First-principles data

| Formula | Symmetry | Case | Theory | Result |
|---|---|---|---|---|
| ScZrRu$_{2}$ | P4/mmm | - | PBEsol | density of states within about 0.2 eV of the Fermi energy 0.380 states/eV per atom; mean carrier speed at the Fermi energy 6.850 10⁵ m/s; Voigt–Reuss–Hill shear modulus 82.01 GPa; Young's modulus (Voigt–Reuss–Hill average) 213.3 GPa; elastic stiffness coefficient c$_{11}$ 335.8 GPa; elastic stiffness coefficient c$_{12}$ 103.9 GPa |
| W3Ge5As | C2 | on the lattice of Ta3Ge5As | PBEsol | density of states within about 0.2 eV of the Fermi energy 0.403 states/eV per atom |
| Ir$_{2}$RhAl$_{3}$ | Cmmm | ε$_{biax}$ = +2% in the (001) plane | LDA | density of states within about 0.2 eV of the Fermi energy 0.386 states/eV per atom |
| WNi$_{2}$ | Immm | ε$_{biax}$ = +1% in the (001) plane | OFR2 | density of states within about 0.2 eV of the Fermi energy 0.607 states/eV per atom; mean carrier speed at the Fermi energy 4.183 10⁵ m/s |